Compound & Symmetry & System & Method & Remark & Result \\
\hline
SnGe2Si4 & No. 44 & V_Sn× center (next to 4 Si), 28-atom cell, chemical potentials of the pure elements & PBEsol & doubtful: a label or description may not fit the structure that was computed & E_f 1.81 eV \\
In3GaAl2P6 & Pm & - & PBEsol & - & calculated largest eigenvalue gap in the neighborhood of the Fermi level 1.361 eV; calculated E_gap (HOMO-LUMO) 1.361 eV \\
TaWGeSi3 & P4mm & neutral Si vacancy (next to 1 Ge, 4 Si, 1 Ta and 4 W), 24-atom cell, from the pure elements & HSE06 & doubtful: it includes the strain energy of another functional's geometry & E_f 3.38 eV \\
orthorhombic yttrium indium oxide & - & (100) face, slab thickness = 5.8 Å & PBEsol & - & ionisation energy 5.67 eV \\
potassium hexafluoromanganate(IV) & No. 225 & Cs_K center, 1-in-8 replacement & r2SCAN+rVV10 & - & substitution energy 0.15 eV \\
Na3Ba3PBi2 & No. 189 & - & MACE-MPA-0 (machine-learned potential) & without LO-TO splitting & highest phonon wavenumber at q = 0 (without LO–TO splitting) 178 cm-1 \\
K2AuAgO4 & No. 38 & V_O× center (site 1 of 2), 32-atom cell, chemical potentials of the pure elements & r2SCAN & - & E_f 1.83 eV \\
RaI4 & P-1 & S substituting for I (site 2 of 4), 1 in 24 & sX-LDA & - & calculated largest eigenvalue gap in the neighborhood of the Fermi level 1.095 eV; calculated E_gap (HOMO-LUMO) 0.800 eV; net magnetic moment of the simulation cell (spin only) 1 μB; maximum local spin moment 0.346 μB \\